{"formula": "BaMg2AgAl", "sg": "No. 107", "xc": "HSE06 hybrid DFT", "density of states within about 0.2 eV of the Fermi level [states/eV per atom]": 0.493}
{"formula": "Pb3Sn2Se4Te", "sg": "No. 160", "xc": "DFT (PBEsol)", "formation energy [eV per atom]": -0.46}